Simulation summary

[PBEsol] rhombohedral ordered Ge₀.₃₇₅Si₀.₆₂₅ (#160), -1.6% uniaxial deformation along [0001]: volume = 20.8 Å³ per atom
[evGW0@PBEsol] monoclinic BrHSTl₂ (#11): calculated band gap = 2.85 eV
[PBEsol] tetragonal strontium tantalum oxide (SrTa₂O₆) (#123): birefringence (extraordinary less ordinary index) = -0.015
[PET-OMAD-S (machine-learned potential)] B2 RuZr: Poisson's ratio (Hill average) = 0.316, longitudinal speed of sound in a polycrystal = 5.500 km/s, transverse speed of sound in a polycrystal = 2.854 km/s, elastic Debye temperature = 371.0 K
[r2SCAN] tetragonal intermetallic LaSc₂Ga₃ (#123), biaxial ε∥ = -0.8%, (001) plane: density of states within about 0.2 eV of the Fermi level = 0.450 states/eV per atom, energy relative to the unstrained cell = 0.894 meV/atom, mean in-plane stress, positive in tension = -0.861 GPa
[r2SCAN+SOC] tetragonal CaGeS₄Tl₂ (#121): volume = 25.7 Å³ per atom
[BEEF-vdW] triclinic AgF₆O₂ (#2), pressurized to 1 GPa: volume = 13.8 Å³ per atom
[TASK] VCo3Al2 (P4/mmm), +1.2% uniaxial strain along [001]: magnetic moment = 0.38 μB per atom